First-principles data

amorphous multicomponent oxide with In, Ga and Zn cations in a mole ratio of 3:1:1, 14 Ga atoms, defect-free, quenched sample 3
functional: LAK on r²SCAN geometries
remark: such values missed their lab check; a learned potential made the glass
mean size of the quadrupole coupling C_Q of ⁷¹Ga (over all): 16.8 MHz
mean size of the quadrupole coupling C_Q of ⁷¹Ga (over the 12 bonded to 4 O): 17.3 MHz

amorphous InGaZnO4, 24 Ga atoms, defect-free, quenched sample 8
functional: r²SCAN with semicore states
remark: such values missed their lab check; a learned potential made the glass
mean size of the quadrupole coupling C_Q of ⁷¹Ga (over all): 18.5 MHz
mean size of the quadrupole coupling C_Q of ⁷¹Ga (over the 19 bonded to 4 O): 17.7 MHz
mean size of the quadrupole coupling C_Q of ⁷¹Ga (over the 5 bonded to 5 O): 21.7 MHz

amorphous multicomponent oxide with In, Ga and Zn cations in a mole ratio of 4:1:1, 12 Ga atoms, defect-free, quenched sample 4
functional: LAK on r²SCAN geometries
remark: such values missed their lab check; a learned potential made the glass
mean size of the quadrupole coupling C_Q of ⁷¹Ga (over all): 16.0 MHz
mean size of the quadrupole coupling C_Q of ⁷¹Ga (over the 3 bonded to 4 O): 23.8 MHz
mean size of the quadrupole coupling C_Q of ⁷¹Ga (over the 6 bonded to 5 O): 12.3 MHz
mean size of the quadrupole coupling C_Q of ⁷¹Ga (over the 3 bonded to 6 O): 15.8 MHz

amorphous gallium zinc oxide with an atomic Ga:Zn ratio of 5:1, 60 Ga atoms, defect-free, quenched sample 1
functional: r²SCAN
remark: such values missed their lab check; a learned potential made the glass
mean size of the quadrupole coupling C_Q of ⁷¹Ga (over all): 15.9 MHz
mean size of the quadrupole coupling C_Q of ⁷¹Ga (over the 29 bonded to 4 O): 15.7 MHz
mean size of the quadrupole coupling C_Q of ⁷¹Ga (over the 31 bonded to 5 O): 16.0 MHz

amorphous In-Ga oxide (In:Ga = 1:2), 48 Ga atoms, defect-free, quenched sample 1
functional: LAK on r²SCAN geometries
remark: such values missed their lab check; a learned potential made the glass
mean size of the quadrupole coupling C_Q of ⁷¹Ga (over all): 17.4 MHz
mean size of the quadrupole coupling C_Q of ⁷¹Ga (over the 18 bonded to 4 O): 16.1 MHz
mean size of the quadrupole coupling C_Q of ⁷¹Ga (over the 27 bonded to 5 O): 17.5 MHz
mean size of the quadrupole coupling C_Q of ⁷¹Ga (over the 3 bonded to 6 O): 23.6 MHz

amorphous multicomponent oxide with In, Ga and Zn cations in a mole ratio of 3:2:1, 24 Ga atoms, defect-free, quenched sample 2
functional: r²SCAN with semicore states
remark: such values missed their lab check; a learned potential made the glass
mean size of the quadrupole coupling C_Q of ⁷¹Ga (over all): 18.6 MHz
mean size of the quadrupole coupling C_Q of ⁷¹Ga (over the 16 bonded to 4 O): 21.0 MHz
mean size of the quadrupole coupling C_Q of ⁷¹Ga (over the 6 bonded to 5 O): 15.8 MHz

amorphous In-Ga-Zn oxide (In:Ga:Zn = 4:2:3), 16 Ga atoms, defect-free, quenched sample 3
functional: r²SCAN with semicore states
remark: such values missed their lab check; a learned potential made the glass
mean size of the quadrupole coupling C_Q of ⁷¹Ga (over all): 16.8 MHz
mean size of the quadrupole coupling C_Q of ⁷¹Ga (over the 12 bonded to 4 O): 16.4 MHz
mean size of the quadrupole coupling C_Q of ⁷¹Ga (over the 4 bonded to 5 O): 17.9 MHz

amorphous multicomponent oxide with In, Ga and Zn cations in a mole ratio of 2:1:1, 18 Ga atoms, defect-free, quenched sample 6
functional: LAK on r²SCAN geometries
remark: such values missed their lab check; a learned potential made the glass
mean size of the quadrupole coupling C_Q of ⁷¹Ga (over all): 17.1 MHz
mean size of the quadrupole coupling C_Q of ⁷¹Ga (over the 13 bonded to 4 O): 17.6 MHz
mean size of the quadrupole coupling C_Q of ⁷¹Ga (over the 5 bonded to 5 O): 15.8 MHz